Computed values

## Hf2TiS3Se3 [R3]
TASK results
absorption edge at α = 10 μm⁻¹: 1.587 eV
R(589 nm): 35.39 %
optical constant n at 589 nm: 3.691
imaginary part of the refractive index at 589 nm: 0.919
optical constant n at 193 nm: 2.006
imaginary part of the refractive index at 193 nm: 1.430

## Sr3Al2SnGe(100) [Imm2], 10.8 Å slab
DFT (r2SCAN) results
density of states within about 0.2 eV of the Fermi energy: 0.642 states/eV per atom

## ScCuGa2 [P4/mmm], substitutional lutetium impurity at the scandium site, 1/8 substitution
DFT-PBEsol results
substitutional energy: 0.30 eV

## Sr2CeO4(100) [Pbam], 15.2 Å slab
r2SCAN+D3(BJ) results
remark: doubtful: it includes the strain energy of another functional's geometry
surface formation energy: 1.39 J/m²

## orthorhombic PdS2 [Pbca], sheet, 2 layers
r2SCAN+rVV10 results
cleavage energy Ecl: 0.45 J/m²

## LaAgInGa [F-43m]
MACE-MPA-0 (machine-learned potential) results
softest optical mode frequency at q = 0 (negative if unstable): 92.78 cm^-1

## Ti3W4, film with its surfaces parallel to the (0001) planes, approx. thickness: 13 Å, orientation: {111} (parent cubic basis)
hybrid DFT (HSE06) results
work function φ: 4.53 eV

## ScZr4TiSi4 [P4/m], substitutional germanium impurity at the silicon site, 1/16 substitution
DFT (r2SCAN) results
density of states within about 0.4 eV of the Fermi energy: 0.786 states/eV per atom

## HfPd4Al3(11-20) [R-3m], 4.4 Å slab
hybrid DFT (HSE06) results
computed bandgap energy: 0.00 eV

## Zr2AsN [P4/mmm], (110) surface, 10.1 Å film
DFT (r2SCAN) results
work function φ: 3.72 eV

## C15 YbRh2, neutral ytterbium vacancy, 24-atom simulation cell
hybrid DFT (HSE06) results
remark: doubtful
total spin magnetic moment of the cell: 3.988 μ_B

## TiMoVO6(100) [P42nm], 9.4 Å slab
DFT-PBEsol results
VBM depth below vacuum: 5.44 eV

## V4Al5 [I4/mmm]
PET-OMat-S (machine-learned potential) results
B0: 130 GPa

## LaPdAuSn2 [P4/nmm], (100) surface, 6.9 Å film
hybrid DFT (HSE06) results
work function φ: 4.06 eV

## CaRuO3, film with its surfaces parallel to the (001) planes, roughly 8 angstroms thick
DFT-PBEsol results
remark: doubtful
a-axis lattice constant: 5.535 angstrom
unit-cell parameter b: 7.590 angstrom
average nearest-neighbor distance: 1.998 angstrom
height difference Δz between the highest and lowest atoms: 7.053 angstrom

## Ti2IrRh(001) [Cmcm], 4.3 Å slab
DFT-PBEsol results
work function φ: 4.38 eV

## Pb3SnSSe3 [P1], neutral Se-on-Sn antisite, 32-atom cell, from the pure elements
r2SCAN+rVV10+SOC results
remark: doubtful: it includes the strain energy of another functional's geometry
defect formation energy: 1.89 eV

## MgCd6ZnSe8 [I-4m2], S substituting for Se (next to 3 Cd and 1 Mg), 1 in 16
DFT (r2SCAN) results
substitutional energy: -0.20 eV

## CoPd3 [P4/mmm], Zn substituting for Pd (next to 12 Pd), 1 in 24
hybrid DFT (HSE06) results
remark: doubtful
total spin magnetic moment of the cell: 24.22 μ_B

## Y2Pd4Sn(10-11) [R-3m], 11.6 Å slab
DFT (r2SCAN) results
work function φ: 3.31 eV

## Zr2TiMoZn2 [Cmmm]
SevenNet-0 (machine-learned potential) results
isotropic aggregate VS: 1.682 km/s
Debye temperature ΘD from the average sound velocity: 218.1 K

## Sn3GeSi10 [Cm], neutral Si vacancy (site 6 of 10), 42-atom cell
DFT (LDA) results
density of states within about 0.4 eV of the Fermi energy: 0.197 states/eV per atom

## MgZn4S4Se [Imm2], Li substituting for Mg, 1 in 5
DFT-PBEsol results
substitutional energy: 1.57 eV

## Pu2Pt [Pnma]
DFT (LDA) results
formation energy from the elements: -0.52 eV atom⁻¹